Simulation summary

| formula | space group | case | method | result |
|---|---|---|---|---|
| As7P5Ru3 | P1, #1 | +2% [010] uniaxial strain | r2SCAN meta-GGA | minimum optical phonon frequency ω_min at the Γ point (imaginary modes negative) 124.5 cm^-1 |
| Ca4SSe4Sr2Te | C2, #5 | - | mTASK | direction-averaged hole mass mh (harmonic mean) 0.579 m_0 |
| CuScCl4 | I-4 | - | DFT-LDA | calculated lowest direct band-gap energy E_dir 2.575 eV |
| AlBO4Zn | I-4, #82 | ε_biax = +1.6% in the (001) plane | r2SCAN meta-GGA | V/N 10.2 Å3/atom |